Computed values

Formula; Symmetry; Functional; Remark; Result
RbSO2F; P21/m; an optimally tuned hybrid with spin-orbit coupling; -; calculated energy gap 8.10 eV
P6/mmm NbB2(0001) on Imm2 Cu2GeTe3(101), fit 3; -; r2SCAN+rVV10; -; "work of separation per unit area 2.86 J/m²; shortest distance across the interface 2.52 Å; work function difference (film minus the substrate) -0.0380 eV"
Imma SiB3(110) on Fd-3m Ge(110); -; r2SCAN+rVV10 with HSE06 band edges; -; "valence-band edge of the film above that of the substrate -1.09 eV; conduction-band edge of the film above that of the substrate 0.424 eV"
YPd₃(100) [Pm-3m]/CaHI(001) [P4/nmm] stack; -; r2SCAN+rVV10; this method failed a lab check: work of separation; work of separation per unit area 0.719 J/m²